Simulation summary

| crystal | symmetry | system | functional | remark | formation energy per atom [eV/atom] | experiment |
|---|---|---|---|---|---|---|
| HfMoN2 | Pnma | - | HSE06 | doubtful: it includes the strain energy of another functional's geometry | -1.2 | - |
| Ag3Br2Cl3 | Cm | - | r2SCAN | - | -0.5 | - |
| Zr4Zn6Al3Sn3 | Fmmm | - | SevenNet-l3i5 (machine-learned potential) | - | -0.4 | - |
| V2Mo5 | C2/m | - | HSE06 | doubtful: it includes the strain energy of another functional's geometry | -0.1 | - |
| RuNi4Si10 | R-3m | - | rev-vdW-DF2 | doubtful: it includes the strain energy of another functional's geometry | -0.3 | - |
| MgHgSe2 | Cm | - | LDA | doubtful: it includes the strain energy of another functional's geometry | -0.7 | - |
| Au3TaSe3S | R3m | - | PET-OMat-S (machine-learned potential) | - | -0.3 | - |
| Mg2CdZn3S6 | P31m | - | MACE-MPA-0 (machine-learned potential) | - | -1.0 | - |
| Mo2P3 | C2/m | - | LDA | doubtful: it includes the strain energy of another functional's geometry | -0.6 | - |
| Zr3NiIrPdAl3 | P-6 | - | LAK | - | -0.8 | - |
| Au2N4TeSe | P1 | - | LDA | doubtful: it includes the strain energy of another functional's geometry | 0.0 | - |
| Mn3SiC | I4/mcm | - | HSE06 | doubtful | 0.2 | - |
| HfZrB4 | P6/mmm | - | HSE06 | doubtful: it includes the strain energy of another functional's geometry | -1.1 | - |
| Mo2AsP2 | Cm | - | HSE06 | - | -0.5 | - |
| MgPtGa3 | I4mm | - | HSE06 | doubtful: it includes the strain energy of another functional's geometry | -0.5 | - |
| 3C-BaRuO3 | - | - | r2SCAN | - | -2.1 | - |
| Zr3Pd4P2As2 | I-42m | - | r2SCAN | - | -0.8 | - |
| Ta2W5 | C2/m | - | BEEF-vdW | doubtful: it includes the strain energy of another functional's geometry | -0.1 | - |
| PdNiIn2Bi | P3m1 | - | r²SCAN+rVV10 | doubtful: it includes the strain energy of another functional's geometry | -0.2 | - |
| MoW2VSe5Te3 | Pm | - | r²SCAN-L | doubtful: it includes the strain energy of another functional's geometry | -0.5 | - |
| NbS2 | P-6m2 | isolated sheet, 1-layer | LDA | - | -1.2 | - |
| In4AlBP4As2 | P1 | - | r2SCAN | - | -0.3 | - |
| Mn2Fe4Ga2C | P4/mmm | - | r²SCAN+rVV10 | - | -0.1 | - |
| AuAg4 | I4/mmm | - | r2SCAN | - | 0.0 | - |
| Ni2InSnBi2 | P42/mcm | - | r²SCAN+rVV10 | - | 0.0 | - |
| Y4Cd4Al3Ga | Imm2 | - | BEEF-vdW | doubtful: it includes the strain energy of another functional's geometry | -0.4 | - |
| K2UO4 | I4/mmm | - | PBEsol | - | -2.7 | formation enthalpy -451.39 kcal/mol (298 K, solution-reaction calorimetry) |
| InGa4BP6 | Cm | - | r²SCAN-L | doubtful: it includes the strain energy of another functional's geometry | -0.3 | - |
| Ba3SrIn2Ga2O10 | P1 | - | MACE-MPA-0 (machine-learned potential) | - | -2.4 | - |
| CrIn2S4 | Imma | - | HSE06 | doubtful: it includes the strain energy of another functional's geometry | -0.7 | - |
| TaNbN | Cm | - | MS2 | doubtful: it includes the strain energy of another functional's geometry | -1.0 | - |
| MgCd2Y4Ag | I4mm | - | PBEsol | - | -0.3 | - |